First-principles data

When a surface Hf atom (bonded to 3 O and 4 F, and to N of the adsorbate; 2.1 Å below the adsorbate-free surface's top heavy atom) beside intact adsorbed NH3 on F-terminated m-HfO2(-111) (18.3 F nm⁻²) (surface coverage 0.76 nm⁻²) is calculated with PBEsol ΔSCF on r2SCAN+rVV10 geometries (remark: its lab check passed, but had no case like this; the surface is metastable, as it has a lower form; its calibration, in a metal, may not carry over; a bond of the surface opens; less sure for a transition metal in a compound), the EB(Hf 4f7/2) (adsorbate-free surface E_vac = 0, calibrated to one experimental line) is 24.28 eV.

When a Hf atom (bonded to 3 N and 5 C) of intact adsorbed HfCp(NMe2)3 on clean Pd(111) (surface coverage 0.95 nm⁻²) is calculated with r2SCAN ΔSCF on r2SCAN+rVV10 geometries (remark: its lab check passed, but had no case like this; its calibration, in a metal, may not carry over; less sure for a transition metal in a compound), the EB(Hf 4f7/2) (EF = 0, calibrated to one experimental line) is 16.05 eV.

We ran HSE06 ΔSCF on r2SCAN+rVV10 geometries on a Hf atom (bonded to 3 N and 5 C) of intact adsorbed HfCp(NMe2)3 on hydroxyl-covered anatase TiO2(001) with a terminal OH density of 4.7 × 10¹⁴ cm⁻² (surface coverage 0.78 nm⁻²) (remark: its lab check passed, but had no case like this; the real surface's full reconstruction is left out; its calibration, in a metal, may not carry over; at best metastable, as a reacted form is lower; less sure for a transition metal in a compound) and found that its EB(Hf 4f7/2) (adsorbate-free surface E_vac = 0, calibrated to one experimental line) is 21.13 eV.

We ran PBEsol ΔSCF on r2SCAN+rVV10 geometries on a Hf atom (in Cl3Hf; bonded to 3 Cl, and to 3 O of the surface) of reacted HfCl4 (split into Cl3Hf (on O and Y) and Cl (on Y)) on hydroxylated bixbyite Y2O3(111), with 3.1 bridging OH per nm² (coverage 0.52 per nm²) (remark: its lab check passed, but had no case like this; its calibration, in a metal, may not carry over; other products may be lower; less sure for a transition metal in a compound) and found that its EB(Hf 4f7/2) (adsorbate-free surface E_vac = 0, calibrated to one experimental line) is 19.87 eV.

We ran PBEsol ΔSCF on r2SCAN+rVV10 geometries on a Hf atom (in C11H13Hf; bonded to 11 C, and to F of the surface) of reacted HfCp2Me2 (split into C11H13FHf (with F from the slab, with no bond to the surface) and CH3 (on Si)) on β-Si3N4(0001) with 6.0 F and 6.0 NH per nm² (coverage 0.67 per nm²) (remark: its lab check passed, but had no case like this; its calibration, in a metal, may not carry over; other products may be lower; less sure for a transition metal in a compound) and found that its EB(Hf 4f7/2) (adsorbate-free surface E_vac = 0, calibrated to one experimental line) is 21.21 eV.

When a Hf atom (bonded to 4 O, and to Mo of the surface) of intact adsorbed Hf(OiPr)4 on clean Mo(110) (surface coverage 0.65 nm⁻²) is calculated with RPBE ΔSCF on r2SCAN+rVV10 geometries (remark: its lab check passed, but had no case like this; its calibration, in a metal, may not carry over; less sure for a transition metal in a compound), the EB(Hf 4f7/2) (EF = 0, calibrated to one experimental line) is 15.21 eV.